Computed values

Q: What does r2SCAN give for CeRuAl intermetallic [Pnma, No. 62]?
A: The unscreened plasma energy of free electrons is 1.31 eV, the least unscreened plasma energy over polarisations is 1.03 eV, the lowest plasmon is 14.96 eV, the sunlight absorbed by an opaque piece is 42 %, the daylight through a 10 nm film is 14 % and the width of hyperbolic range is 0.00 eV.

Task: estimate the r²SCAN+rVV10 shifted to the HSE06 gap result for the sodium thallium tin chloride Na2TlSn2Cl7 [Imm2, No. 44].
Answer: refractive index at long wavelengths 2.03, electronic permittivity 4.12, refractive index at 589 nm 2.20, birefringence at long wavelengths 0.133, birefringence at 589 nm 0.281 and onset of direct absorption at 1 per μm 2.48 eV

Task: estimate the r²SCAN+rVV10 result for Ru(NH3)2(NO)Cl3 [P2_1/c, No. 14].
Answer: hole mass (normal to the ab plane) 8.4 m_e, hole mass (along b) 12 m_e and hole mass (along a) 17 m_e

Q: What does r2SCAN give for the barium chromium nitride Ba2CrN3 [Cmce, No. 64]?
A: The calculated band gap is 0.00 eV.